| formula | symmetry | functional | result |
|---|---|---|---|
| o-RuMoP | - | r2SCAN | abs(CQ) for Ru 14.5 MHz; highest ν_NQR(Ru) 3.90 MHz; principal EFG component Vzz at the P site -1.38 ×10²¹ V/m²; asymmetry parameter of the electric field gradient at P 0.87 |
| monoclinic BiCsBrF₃ | C2/m | r2SCAN | abs(CQ) for Bi 406 MHz; highest ν_NQR(Bi) 63.1 MHz; principal EFG component Vzz at the Br site 8.02 ×10²¹ V/m²; asymmetry parameter of the electric field gradient at Br 0.14; abs(CQ) for Br 59.8 MHz; highest ν_NQR(Br) 30.0 MHz |
| monoclinic GaFeY | C2/m | r2SCAN | abs(CQ) for Ga 35.5 MHz; highest ν_NQR(Ga) 18.8 MHz |
| Sr2Pd3Zn4Al | P-4m2 | r2SCAN | abs(CQ) for Al 3.20 MHz; highest ν_NQR(Al) 0.961 MHz |
| monoclinic Pt₂ZnNa₂O₆ | C2/m | r2SCAN | abs(CQ) for Zn 13.6 MHz; highest ν_NQR(Zn) 3.77 MHz |
| orthorhombic Pt₅PdHf₂ | Pbam | r2SCAN | abs(CQ) for Pd 101 MHz; highest ν_NQR(Pd) 30.2 MHz |
| hexagonal NiCuO₂ | P6₃/mmc | r2SCAN+U | abs(CQ) for Ni 1.29 MHz; highest ν_NQR(Ni) 0.646 MHz; principal EFG component Vzz at the O site 0.81 ×10²¹ V/m²; asymmetry parameter of the electric field gradient at O 0.00; abs(CQ) for O 0.500 MHz; highest ν_NQR(O) 0.150 MHz |
| orthorhombic ZnAu₃Th₂ | Imm2 | r2SCAN | abs(CQ) for Zn 29.8 MHz; highest ν_NQR(Zn) 8.93 MHz |
| trigonal NpLaBaO₆ | P3̄1c | r2SCAN | abs(CQ) for La 94.5 MHz; highest ν_NQR(La) 20.3 MHz; principal EFG component Vzz at the Np site 32.6 ×10²¹ V/m²; asymmetry parameter of the electric field gradient at Np 0.00; principal EFG component Vzz at the O site 2.84 ×10²¹ V/m²; asymmetry parameter of the electric field gradient at O 0.29 |
| orthorhombic Ga₂NiSc | Cmcm | r2SCAN | abs(CQ) for Ni 11.1 MHz; highest ν_NQR(Ni) 5.74 MHz; principal EFG component Vzz at the Ga site 5.24 ×10²¹ V/m²; asymmetry parameter of the electric field gradient at Ga 0.06; abs(CQ) for Ga 21.7 MHz; highest ν_NQR(Ga) 10.8 MHz |
| orthorhombic AuCaBa | Pbca | r2SCAN | abs(CQ) for Ca 1.41 MHz; highest ν_NQR(Ca) 0.300 MHz |
| V2Pd2C | R-3m | r2SCAN | abs(CQ) for Pd 151 MHz; highest ν_NQR(Pd) 45.4 MHz; principal EFG component Vzz at the C site 0.41 ×10²¹ V/m²; asymmetry parameter of the electric field gradient at C 0.00 |